compound & space group & case & functional & result \\
\hline
BiCu3In2 & Amm2, #38 & - & DFT (LDA) & mean density of states in a window of roughly ±0.2 eV centred on E_F 0.351 states/eV per atom \\
Ag7Cu & P4/mmm & -2% biaxial strain in the (110) plane & DFT (r2SCAN) & mean density of states in a window of roughly ±0.2 eV centred on E_F 0.263 states/eV per atom; ΔE vs. the undeformed cell 5.729 meV/atom; average in-plane stress (tensile positive) -2.859 GPa \\
Nb2Pt3 & Immm & - & LAK & mean density of states in a window of roughly ±0.2 eV centred on E_F 0.554 states/eV per atom \\
Pd2W3 & I4/mmm, #139 & +3% biaxial strain in the (110) plane & DFT (r2SCAN) & mean density of states in a window of roughly ±0.2 eV centred on E_F 0.721 states/eV per atom; average in-plane stress (tensile positive) 2.143 GPa \\